Computed values

At the r²SCAN + spin-orbit coupling + Boltzmann transport with a constant mean free path level, Cu₄Nb₅Si₄ in I4/m, No. 87 (crystal structure from r2SCAN) (remark: not checked against measurements) shows an orbital magnetoresistance with the field perpendicular to the current (three-axis average, field × mean free path = 100 T nm) of 2.4 %, an orbital magnetoresistance with the field perpendicular to the current (three-axis average, field × mean free path = 1000 T nm) of 58 %, an orbital Δρ∥/ρ0 averaged over three axes at Bℓ = 100 T·nm of 1.2 % and an orbital Δρ∥/ρ0 averaged over three axes at Bℓ = 1000 T·nm of 27 %. According to ωB97X-D3(BJ), the gas-phase ligand exchange Ru(C2H5)Cp(CO)2 + BH3 → RuHCp(CO)2 + BH2CH2CH3 has a r_Ru–H (new bond in product 1) of 1.58 Å, a Mayer bond index for the Ru-H bond formed in the first product of 0.82, a Hirshfeld charge q(Ru) in the first product of 0.26 e, a length of the newly formed B–C bond in the second product of 1.56 Å, a Mayer bond order of the new B-C bond in the second product of 1.10 and a Hirshfeld charge of the boron atom in the second product of 0.17 e. According to r²SCAN+rVV10, polar orthorhombic Hf₀.₅Zr₀.₅O₂ (space group 29) with cation-site In at 18.8% and compensating O vacancies on 4.69% of the O sublattice (zero stress, single Hf₁₃Zr₁₃In₆O₆₁ SQS, single domain, axis 1 ∥ long axis, axis 3 ∥ P (fluorite reference)) (remark: not checked against measurements; the polar phase is strongly distorted; a more distorted form of the stress-free polar phase is lower) has an e33 of -0.44 C m⁻², an e31 of -0.26 C m⁻², an e32 of -0.85 C m⁻², an e15 of 0.01 C m⁻² and an e24 of 0.60 C m⁻². According to scalar-relativistic r²SCAN, an isolated pair of neutral Na and Sc atoms (lowest electronic state found, relative to the separate atoms) (remark: not checked against measurements) has an E_int at R = 2.6 Å of -0.112 eV and an E_int at R = 2.8 Å of -0.251 eV. According to r²SCAN+rVV10, Si(100)-(2×1) with one OH and one H on each dimer (OH all on the same side of the row) and adsorbed ClF₃ (molecular adsorbate, areal density 0.85 nm⁻²) (remark: at best metastable, as a reacted form is lower in r2SCAN+rVV10) has a deformation energy of the surface of 0.14 eV, an adsorbate distortion energy of 0.16 eV, an interaction term of the adsorption energy, with adsorbate and surface in their deformed geometries of -1.03 eV, a nonlocal dispersion contribution to the adsorption energy of -0.16 eV, a change in zero-point vibrational energy on adsorption of 0.01 eV and a largest harmonic wavenumber of the adsorbed species of 645 cm-1. According to r²SCAN+rVV10, the etch step *Hf + *OH + HF(g) → *Hf-F + H2O(g) (HF turning OH into H2O; once the site has reacted with 1 HF) on bare amorphous HfO2 (1.19 nm² cell) (remark: one patch of a glass that a learned potential made) has a ZPE correction to Ea (from the adsorbed state) of -0.04 eV, a change in zero-point energy from the separated reactants to the transition state of 0.02 eV, a zero-point energy contribution to the adsorption energy prior to reaction of 0.06 eV and a zero-point contribution to the reaction energy with reactants and products both at infinite separation of 0.00 eV. According to DD-r²SCAN, the point defect F_{N} in hexagonal GaN (lowest-energy configuration for each charge state) (remark: not checked against measurements) has a minimum principal component of the elastic dipole tensor for q = 0 (positive = expansive) of -1.5 eV, a P2 (q = 0), elastic dipole tensor eigenvalue with P1 ≤ P2 ≤ P3 (positive for expansion) of 9.1 eV and a maximum eigenvalue of the elastic dipole tensor Pij for q = 0 (positive = expansive) of 13.5 eV. According to DD-r²SCAN + one-dimensional multiphonon theory with HSE06 coupling, the point defect Ti_{Ga} in cubic GaAs (N↑ − N↓ equivalent to 0 μB at q = +1 and 1 μB at q = 0) (remark: other routes probably dominate; such values missed their lab check badly, and real capture can be far faster) has a direct NMP hole capture cross section, 300 K, charge state 0 of 2.7e-21 cm². According to r²SCAN ΔSCF, an In atom (with a share of the trapped electrons; neighbours O at 2.16, 2.17, 2.20 and 2.25 Å; H at 2.32 Å; nearest metal In at 2.88 Å; 2.04 Å from the defect) at an O vacancy holding one H (charge -1; as H on metal; the missing O was bonded to 2 In, 1 Ga and 1 Zn; nearest metals Zn at 1.9 Å, In at 2.0 Å, In at 2.5 Å, Ga at 2.6 Å and Zn at 3.2 Å) in amorphous In-Ga-Zn oxide (In:Ga:Zn = 2:1:2) (remark: not checked against measurements; a learned potential made the glass; metals trap two of the electrons, and in HSE06 such forms are almost never as stable as charge +1; without the cell's charged background, about 0.2 eV higher per unit of positive charge) has an In 3d core-level binding energy shift relative to the In average in the defect-free film of -0.03 eV. According to transition-state theory on optB88-vdW//r²SCAN+rVV10, benzoic acid adsorbed on bare Cu(111) surface (0.88 nm² surface unit cell, gas-phase pressure of 10 Pa) (remark: not checked against measurements) has a common logarithm of the fraction of sites occupied by the intact molecule at equilibrium at 250 °C, disregarding reactions of -5.6. At the r²SCAN+rVV10 level, pseudomorphic V on fcc Co(100) (2 monolayers) shows an E_vac − EF of 5.17 eV, a nearest-neighbour distance between first-layer atoms and substrate Co atoms of 2.63 Å, a Bader charge per atom in the first layer of 0.42 e, a magnitude of the Hirshfeld spin moment per top-layer atom of 0.20 Bohr magnetons and a d-band center of the topmost atomic layer (EF = 0) of 0.74 eV. According to ωB97M-V//r²SCAN+rVV10, the reaction N-Hf(NEtMe)3* + NH3 → N-Hf(NH2)(NEtMe)2* + HNEtMe (co-reactant's ligand exchange; following N-H* + Hf(NEtMe)4 → N-Hf(NEtMe)3* + HNEtMe; the grafted Hf is bonded to one NH and one NH2 of the surface) on β-Si₃N₄(0001) substrate with reactive-site densities of 6.0 NH₂/nm² and 6.0 NH/nm² (in-plane supercell area 1.50 nm²) (remark: not checked against measurements) has a reactant adsorption energy (negative if bound) of -0.62 eV, a reaction energy with both reactants and products at infinite separation of 0.19 eV, an overall reaction energy at the best site found, separated reactants to separated products of -0.10 eV, a reaction energy from separated reactants to adsorbed products, before desorption of -0.02 eV and a desorption energy of the gaseous product of 0.21 eV. At the scalar-relativistic LDA level, the Cu + Ir system (two neutral atoms in free space) (state: lowest found, energy reference: free atoms) (remark: not checked against measurements; lacks spin-orbit coupling, which matters here) shows an E_int at R = 1 Å of 152.6 eV, an E_int at R = 1.1 Å of 92.24 eV, an E_int at R = 1.2 Å of 55.58 eV, an E_int at R = 1.3 Å of 33.11 eV, an E_int at R = 1.4 Å of 19.21 eV and an E_int at R = 1.5 Å of 10.53 eV. According to r²SCAN-D4//PBE0-D3(BJ), the gas-phase reaction InMe2Cl + H2O → InMeCl(OH) + CH4 (remark: not checked against measurements; the barrier from the reactants' complex may be much higher) has a single-step enthalpy barrier at 298 K from separated reactants of 38.9 kJ/mol. According to rev-vdW-DF2, the step in which adsorbed Al(C₂H₅)₃ and adsorbed CoCl₂ react to give adsorbed Al(C₂H₅)₃Cl and adsorbed CoCl on Al/Co-terminated CoAl(110) (remark: this method puts whole depositions too far uphill; the program warned about an electronic state) has a ΔEr (each adsorbed species calculated separately) of -0.14 eV. At the r²SCAN+rVV10 level, a free-standing (201) slab of antipolar orthorhombic (Pbca) Hf₀.₅Zr₀.₅O₂ with 3 cation layers (hkl relative to a 10.0 Å × 5.2 Å × 5.1 Å cell, alternating Hf and Zr cation planes, unpassivated) (remark: not checked against measurements; the film left that phase as it relaxed, and what it became depends on the search) shows a mean bond distance from O to its 2 nearest-neighbor cations at the surface where the vacuum level is lower of 2.03 Å, an average Bader charge of O bonded to 2 cations at the surface with the lower vacuum level of -1.29 e, a mean bond distance from O to its 3 nearest-neighbor cations at the surface where the vacuum level is lower of 2.15 Å and an average Bader charge of O bonded to 3 cations at the surface with the lower vacuum level of -1.29 e.